Computed values

According to PBEsol, Mg2Zn3CdSe4Te2 (Cm) has a mean electron mass of 0.09 m_e.
According to r2SCAN+D3(BJ), triclinic InTlCl₄Br₂ (P1) has a mean electron mass of 0.76 m_e.